We ran PET-OMat-S (machine-learned potential) on 6H-SiC (P63mc) (started as P63mc (form 1)) (remark: doubtful: it includes the strain energy of another functional's geometry) and found that its energy relative to the P3m1 structure is -781.8 meV/atom.